Simulation summary

HSE gives a two-dimensional (2D) nanosheet of WMo2S6 [Cm] (2L) (remark: doubtful) a conduction band minimum below the vacuum level of 4.10 eV.